At the LAK on r²SCAN geometries level, a Zn atom (bonded to 5 O; 2.59 Å from the defect) at interstitial H (charge +1; as a hydroxyl; nearest metals Ga at 2.4 Å, Zn at 2.6 Å, Zn at 2.8 Å, Ga at 2.8 Å and In at 3.0 Å) in amorphous 1:1:2 indium-gallium-zinc oxide (remark: such values missed their lab check; a learned potential made the glass) shows an electric quadrupole interaction constant C_Q(⁶⁷Zn) of -20.7 MHz.
According to HSE06 on r²SCAN geometries, a Zn atom (bonded to 4 O; 2.97 Å from the defect) at an O vacancy (charge 0; the missing O was bonded to 2 In and 1 Ga; nearest metals In at 1.5 Å, Ga at 1.9 Å, Zn at 3.0 Å, In at 3.1 Å and Ga at 3.4 Å) in low-density amorphous InGaZnO₄ (4.75 g/cm³) (remark: such values missed their lab check; a learned potential made the glass; includes a lasting rearrangement of the glass) has an electric quadrupole interaction constant C_Q(⁶⁷Zn) of 21.7 MHz.
According to LAK on r²SCAN geometries, a Zn atom (bonded to 4 O; 3.70 Å from the defect) at an O vacancy (charge +2; the missing O was bonded to 1 In, 1 Ga and 2 Zn; nearest metals In at 2.3 Å, Zn at 2.4 Å, Zn at 2.5 Å, Ga at 3.1 Å and Zn at 3.2 Å) in amorphous In-Ga-Zn oxide (In:Ga:Zn = 4:1:1) (remark: such values missed their lab check; a learned potential made the glass; includes a lasting rearrangement of the glass) has an electric quadrupole interaction constant C_Q(⁶⁷Zn) of 9.2 MHz.
At the HSE06 on r²SCAN geometries level, a Zn atom (bonded to 5 O; 3.71 Å from the defect) at interstitial H (charge -1; as H on metal; nearest metals Zn at 1.6 Å, Ga at 2.6 Å, Zn at 2.6 Å, Zn at 3.0 Å and Ga at 3.1 Å) in amorphous gallium zinc oxide with an atomic Ga:Zn ratio of 1:1 (remark: such values missed their lab check; a learned potential made the glass; usually not the lowest form at this charge) shows an electric quadrupole interaction constant C_Q(⁶⁷Zn) of 15.3 MHz.